Computed values

We ran PBE on Ba2MnS3 (P-6) (using the Ba2CuS3 cell parameters) (remark: doubtful) and found that its D(E) averaged from about 0.2 eV below to about 0.2 eV above E_F is 0.186 states/eV per atom and its electron spin polarization in an energy window around E_F is 52.50 %.
We ran PW91 on Pb8SSe4Te3 (P3m1) and found that its directionally averaged hole effective mass (harmonic mean) is 0.913 m0.
When Y2AuO4 (I4/mmm) is calculated with SevenNet-l3i5 (machine-learned potential) (remark: without LO-TO splitting), the ω_max(Γ) is 568 cm⁻¹.
When a 2D sheet of In3Al2GaSe4Te2 (uniaxial Δa/a_0 = +3% at fixed transverse dimensions, with a the shortest lattice vector) is calculated with PBE+D4 (remark: doubtful), the directionally averaged hole effective mass (harmonic mean) is 4.742 m0.
When rock-salt InP is calculated with LDA, the polycrystalline P-wave velocity is 4.839 km/s, the S-wave velocity of the polycrystalline material is 2.558 km/s and the Debye temperature from elastic constants is 313.5 K. Experimentally, InP (F-43m) has a longitudinal speed of sound of 4.99 km/s. Experimentally, InP (zincblende, F-43m) has a transverse speed of sound of 3.103 km/s (300 K, one of two shear modes) and a Debye temperature of 321 K (300 K).
When KAgGeS3 (P21) is calculated with r2SCAN, the m_e* is 0.45 m0.
When Si2GeO6 (C222) (uniaxial [100] strain of +1.6%) is calculated with PET-OMat-S+D3(BJ) (machine-learned potential), the cell volume per atom is 14.8 A^3/atom.
When InGa3TeSe3 (P3m1) is calculated with PBE+D3(BJ), the lattice parameter a is 3.906 Å, the lattice constant c is 16.31 Å, the ρ_calc is 5.304 g/cm³, the average nearest-neighbor distance is 2.547 Å, the shortest Se nearest-neighbour distance is 2.518 Å and the maximum first-shell Se–neighbour separation r_max is 2.522 Å.